Calculated properties

formula & symmetry & theory & volume [Å³/atom] \\
\hline
Ta4VC5 & R-3m & SevenNet-l3i5 (machine-learned potential) & 10.8 \\